DFT results

SrZn2(AsO4)2 in P21/c, Sr vacancy by r²SCAN with HSE06 band edges (remark: further charges may be stable) → 0–0 transition energy for electron capture starting from charge state -1 2.89 eV, structural relaxation energy after a defect of charge -1 captures an electron 1.21 eV, mean phonon energy ħω for electron capture at q = -1 63 meV, lower-bound estimate of the Huang–Rhys parameter S for electron trapping in charge state -1 19.2, classical NMP barrier (e⁻ capture, initial charge state -1) 0.59 eV, free-to-bound emission peak (radiative electron capture, initial q = -1) 1.68 eV